Calculated properties

surface-fluorinated monoclinic HfO2(001) bearing 7.6 bridging fluorine atoms per square nanometer, Cl atom (bonded to Hf of the surface) of reacted SiCl4 (split into Cl3Si (on Hf and O) and Cl (on Hf)), 0.95 nm⁻² coverage; r2SCAN ΔSCF on r2SCAN+rVV10 geometries (remark: not checked against measurements; one of several forms of this termination; the surface is metastable, as it has a lower form; other products may be lower); Cl 2p3/2 binding energy shift relative to Cl bonded to Si in gas-phase SiCl4 -3.06 eV; initial-state term of ΔEB(Cl 2p3/2) relative to Cl attached to Si in SiCl4 gas -1.53 eV; final-state effect on the Cl 2p3/2 core-electron binding energy shift from Cl bonded to Si in gaseous SiCl4 -1.53 eV
AlN (0001) face with adsorbed fluorine (F/top-layer Al atomic ratio = 0.75), Cl atom (bonded to B) of intact adsorbed BCl3, 1.00 nm⁻² coverage; HSE06 ΔSCF on r2SCAN+rVV10 geometries (remark: not checked against measurements; the slab has an unscreened polarization field; a bond of the surface opens); Cl 2p3/2 binding energy shift relative to Cl bonded to B in gas-phase BCl3 -0.98 eV
O-covered Ir(111) (0.25 ML, fcc sites, 2×2), Cl atom (bonded to Ir of the surface) of reacted SOCl2 (split into ClOS (on Ir and O) and Cl (on Ir)), 0.98 nm⁻² coverage; RPBE ΔSCF on r2SCAN+rVV10 geometries (remark: not checked against measurements; other products may be lower); ΔBE(Cl 2p3/2) vs. Cl bonded to S in SOCl2(g) (adsorbate-free surface work function Φ added) -3.24 eV
Si(111), with one CH3 on each top Si atom, Cl atom (in ClF, which has no bond to the surface; bonded to F) of reacted ClF3 (split into ClF (with no bond to the surface), CH3F (with CH3 from the slab, with no bond to the surface) and F (on Si)), coverage 0.87 per nm²; PBEsol ΔSCF on r2SCAN+rVV10 geometries (remark: not checked against measurements; other products may be lower; less sure, as electrons probably drifted into a level that the hole pulls down; a charge-transfer final state, so the main line may lie higher); ΔBE(Cl 2p3/2) vs. gas-phase ClF3 (reference Cl bonded to 3 F) -9.08 eV
bare anatase TiO2(101), Cl atom (in Cl3Si; bonded to Si, and to Ti of the surface; one of 2 alike) of reacted SiCl4 (split into Cl3Si (on O and Ti) and Cl (on Ti)), coverage 0.86 per nm²; HSE06 ΔSCF on r2SCAN+rVV10 geometries (remark: not checked against measurements; other products may be lower); Cl 2p3/2 binding energy shift relative to Cl bonded to Si in gas-phase SiCl4 -1.05 eV
clean GaN(10-10), Cl atom (bonded to Ti, and to Ga of the surface; one of 4 alike) of intact adsorbed TiCl4, 1.01 nm⁻² coverage; r2SCAN ΔSCF on r2SCAN+rVV10 geometries (remark: not checked against measurements; partly dissociated, with a bond stretched by over 18%); Cl 2p3/2 binding energy shift relative to Cl bonded to Ti in gas-phase TiCl4 -2.19 eV; initial-state term of ΔEB(Cl 2p3/2) relative to Cl attached to Ti in TiCl4 gas -0.69 eV; final-state effect on the Cl 2p3/2 core-electron binding energy shift from Cl bonded to Ti in gaseous TiCl4 -1.50 eV